| Crystal | Symmetry | Case | Method | Remark | Strain normal to the (0001) plane [%] |
|---|---|---|---|---|---|
| trigonal MoWSSe3 | P3m1, #156 | -0.75% (0001) biaxial strain | PBE+D3(BJ) | - | 0.290 |
| trigonal Ga3InTeSe3 | P3m1, #156 | +2% (0001) biaxial strain | PBE+D3(BJ) | - | -1.662 |
| rhombohedral Sn4Ir3Fe | R3, #146 | +1.6% (0001) biaxial strain | PBEsol | not the ground state | -2.486 |
| hexagonal Nb3WS8 | P-6m2, #187 | -1% (0001) biaxial strain | PBE+D3(BJ) | - | 0.267 |
| trigonal Zn3S2Te | P3m1, #156 | +1% (0001) biaxial strain | LDA | - | -0.619 |
| rhombohedral GaIn3O6 | R3, #146 | -2% (0001) biaxial strain | PBE | - | 1.908 |
| Cu2InGaO4 | P-3m1 | -1.2% biaxial strain in the (0001) plane | PBE | - | 0.588 |
| SbVSe4 | P-6m2 | -1% biaxial strain in the (0001) plane | PBE+D3(BJ) | - | 0.621 |